| Compound | Symmetry | Theory | Atomic volume [A^3/atom] |
|---|---|---|---|
| rhombohedral ordered InP0.4Sb0.6 | R3m | DFT-PBEsol | 31 |